Calculated properties

r²SCAN+rVV10 run on U2HfSe6 [#12] finished: magnitude of the U spin magnetic moment with spin-orbit coupling = 1.85 Bohr magnetons, net spin moment with SOC = 3.79 μB per formula unit
DFT-r2SCAN run on MgTiCu2 [#225] finished: mean Mg Bader volume = 5.3 Å³, mean Ti Bader volume = 11.5 Å³, mean Cu Bader volume = 20.3 Å³
DFT-r2SCAN run on LiC2O2 [#12] finished: stiffness coefficient c11 = 112 GPa, stiffness coefficient c12 = 25.2 GPa, stiffness coefficient c13 = 36.2 GPa, stiffness coefficient c22 = 116 GPa, stiffness coefficient c23 = 35.5 GPa, stiffness coefficient c33 = 62.2 GPa
DFT-HSE06 run on Tl3ScPu2Te6 [C2/m] finished: calculated smallest direct band-gap energy E_g,dir = 1.16 eV
DFT-r2SCAN run on EuIrGe2 [#63] finished: 5d orbital population per Eu atom (occupied states) = 1.7, occupied Eu 5d band center relative to the Fermi level = -3.33 eV, 4f orbital population per Eu atom (occupied states) = 6.8, occupied Eu 4f band center relative to the Fermi level = -0.36 eV, 5d orbital population per Ir atom (occupied states) = 8.1, occupied Ir 5d band center relative to the Fermi level = -2.97 eV
DFT-r2SCAN run on HfNb3Ga2C2 [#156] finished: ε_1 at 633 nm = 6.0, ε_2 at 633 nm = 18
DFT-HSE06 run on Cu2MnInSe4 [I-42m] finished: calculated band-gap energy = 0.00 eV
r²SCAN + spin-orbit coupling run on klebelsbergite (Sb4O4(SO4)(OH)2) finished: SOC-corrected r2SCAN band gap = 3.88 eV
r²SCAN shifted to the HSE06 gap run on GaPO4·H2O [#15] finished: refractive index at 589 nm at 44° to the c axis = 1.63, RI at 589 nm (along b) = 1.65, n (λ = 589 nm, E at 20° to a) = 1.70
DFT-HSE06 run on ScAlCO [#166] finished: calculated smallest direct band-gap energy E_g,dir = 2.42 eV, calculated E_g^SOC = 1.17 eV
DFT-r2SCAN run on HfZr5Co6 [Immm] finished: shortest Hf–Co bond length = 2.76 Å, shortest Zr–Co bond length = 2.76 Å
DFT-r2SCAN run on Ba2NiPdIn4 [#38] finished: CIE 1976 lightness = 74, CIE 1976 a* coordinate = 0.00, CIELAB yellow-blue coordinate b* = 0.00, C* = 0.00
DFT-r2SCAN run on Zr5Co2Au2 [#64] finished: CIE 1976 lightness = 79, CIE 1976 a* coordinate = 2, CIELAB yellow-blue coordinate b* = 0.00, C* = 2
DFT-r2SCAN run on AgPtInO4 [Imma] finished: splitting of the top two valence bands = 0.36 eV
r²SCAN+U run on TlMn4O8 [#12] finished: calculated band-gap energy = 0.00 eV
DFT-HSE06 run on LaCuTa2O7Cl [P4/mmm] finished: magnitude of the largest Cu magnetic moment within atomic spheres = 0.72 Bohr magnetons; vs observed: LaCuTa2O7Cl (phase not stated): ordered moment 0.69 μB (for Cu, neutron diffraction)